Formula & Symmetry & System & Functional & Remark & Conduction band minimum below the vacuum level [eV] \\
\hline
hexagonal LiSrP (11-20) surface & #187 & film thickness 8.5 Å & HISS & - & 2.10 \\
BaAg2SiSe2Te2 & C2 & (100) surface, 7.3 Å film & DFT-PBEsol & - & 3.58 \\
orthorhombic AgAlS2 (0 1 0) surface & #33 & film thickness 15.7 Å & r²SCAN+D4 & - & 3.73 \\
hexagonal Na2AgAuTe2 (11-20) surface & #187 & film thickness 9.3 Å & hybrid DFT (HSE06) & - & 3.04 \\
monoclinic ordered Sn0.6Ge0.4S0.4Se1.6 & #8 & free-standing 2D crystal, 1-layer-thick film & r²SCAN+rVV10 & doubtful & 5.55 \\
Te2SeO7 & - & V substituting for Te in a sheet, 1 in 8 & hybrid DFT (HSE06) & - & 5.58 \\
Ca2LaBiO6 & R-3 & (11-20) surface, 6.0 Å film & DFT (r2SCAN) & - & 4.05 \\
rhombohedral ordered Ba2Si0.5Ge0.5 (11-20) surface & #166 & film thickness 11.1 Å & hybrid DFT (HSE06) & - & 2.18 \\
MgAs2 & - & film, in (001) orientation,, thickness: approx. 8 Å & DFT (r2SCAN) & - & 3.34 \\
Ba2SrS3 & - & film, in (100) orientation,, approximately 11 Å thick, {110} in cubic notation, with lead replacing the outermost barium & DFT-PBEsol & - & 3.72 \\
orthorhombic ordered Hg0.6Zn0.4Se0.2Te0.8 (0 1 0) surface & #44 & film thickness 6.6 Å & DFT-PBEsol & - & 4.07 \\
CdHfF6 & Fm-3m & (001) surface, 4.2 Å film & DFT-PBEsol & - & 4.88 \\